First-principles data

crystal & system & functional & remark & result \\
\hline
otherwise H-covered Si(001)-2×1 with rebonded SB steps & reaction Ge2H6(g) → Ge2H5* + H* (dissociative adsorption) at two neighbouring rebonded atoms at a step's foot (bare Si and bare Si), 4.73 nm² cell & transition-state theory on rev-vdW-DF2//r²SCAN+rVV10 & r2SCAN+rVV10 missed its lab check on barriers; the saddle may be that of another motion & log₁₀ of the rate of crossing the barrier from the gas, per free site, in s⁻¹, at p = 1 Torr and T = 800 °C 4.1; log₁₀ of the rate of crossing the barrier from the gas, per free site, in s⁻¹, at p = 1 Torr and T = 1000 °C 3.8 \\
hydroxylated (0001) surface of α-quartz SiO$_2$ with 9.7 geminal Si-OH groups per nm² & etch step (*O)2SiF2 + CF2(g) → (*O)SiF2-CF2-*O (CF2 inserting into the Si-O back bond), 1.44 nm² cell & transition-state theory on RPBE//r²SCAN+rVV10 & r2SCAN+rVV10 missed its lab check on barriers; a higher saddle may lie on the way & base-10 logarithm of the reaction rate in s⁻¹ per unoccupied site, starting from the gaseous reactant at 1 Torr and 25 °C -27.1; base-10 logarithm of the reaction rate in s⁻¹ per unoccupied site, starting from the gaseous reactant at 1 Torr and 250 °C -15.4; base-10 logarithm of the reaction rate in s⁻¹ per unoccupied site, starting from the gaseous reactant at 1 Torr and 600 °C -9.0 \\